Simulation summary

| Crystal | Space group | Case | Theory | Strain normal to the shear plane at 42% shear strain [%] |
|---|---|---|---|---|
| germanium | Fd-3m | ordered alloy with Be substituting for 1 of 16 Ge atoms, neutral Ge15Be cell of symmetry F-43m, in shear on (111) along [11-2], other stresses relaxed | DFT-r2SCAN | -0.7 |